Simulation summary

Within r²SCAN, LiCu₂Sn (P6₃/mmc, No. 194) is found to have a resistivity times mean free path along worst axis of 13.9 ×10⁻¹⁶ Ω m². WMoRh2 (Pmm2) was studied in r²SCAN, where its resistivity times mean free path along worst axis equals 8.07 ×10⁻¹⁶ Ω m². Within r²SCAN, Sc₆ZnAs₂ (P6̄2m, No. 189) is found to have a resistivity times mean free path along worst axis of 54.9 ×10⁻¹⁶ Ω m² and a spin polarisation of current of 45 %. Pd₂TiSi (Cmcm, No. 63) was studied in r²SCAN, where its resistivity times mean free path along worst axis equals 17.5 ×10⁻¹⁶ Ω m². Ba₈Bi₅S (I4̄, No. 82) was studied in r2SCAN+rVV10, where its resistivity times mean free path along worst axis equals 64.2 ×10⁻¹⁶ Ω m². Within r²SCAN, Ni₈SiAs₂ (C2/m, No. 12) is found to have a resistivity times mean free path along worst axis of 20.1 ×10⁻¹⁶ Ω m². Fe₃Ni₃Rh₂ (Pmmm, No. 47) was studied in r²SCAN, where its resistivity times mean free path along worst axis equals 10.8 ×10⁻¹⁶ Ω m² and its spin polarisation of current equals 47 %. Rb₃GaPb₄ (Pmmn, No. 59) was studied in r²SCAN, where its resistivity times mean free path along worst axis equals 952 ×10⁻¹⁶ Ω m². Within r²SCAN, Y₂HfNiCu₂Al₃ (Amm2, No. 38) is found to have a resistivity times mean free path along worst axis of 21.0 ×10⁻¹⁶ Ω m². Within r²SCAN, Mn₂Co₂Ir₂AlSi (P4̄m2, No. 115) is found to have a resistivity times mean free path along worst axis of 20.4 ×10⁻¹⁶ Ω m² and a spin polarisation of current of 89 %. Zr₂TiNi₂Pd₂As₄ (Pm, No. 6) was studied in r²SCAN, where its resistivity times mean free path along worst axis equals 115 ×10⁻¹⁶ Ω m². Within r²SCAN, La₂Sc₃Ge₄ (P2₁/c, No. 14) is found to have a resistivity times mean free path along worst axis of 49.7 ×10⁻¹⁶ Ω m². Within r²SCAN, Sr₃Rh₂Ge₇ (Cmmm, No. 65) is found to have a resistivity times mean free path along worst axis of 60.0 ×10⁻¹⁶ Ω m². Within r2SCAN+rVV10, TlAc₄I₅ (C2/m, No. 12) is found to have a resistivity times mean free path along worst axis of 153 ×10⁻¹⁶ Ω m². Within r2SCAN+U, CoAlIrO₆ (P3̄1c, No. 163) is found to have a resistivity times mean free path along worst axis of 139 ×10⁻¹⁶ Ω m². Within r²SCAN, Sr₂Mg₃Si₄ (C2/m, No. 12) is found to have a resistivity times mean free path along worst axis of 83.6 ×10⁻¹⁶ Ω m².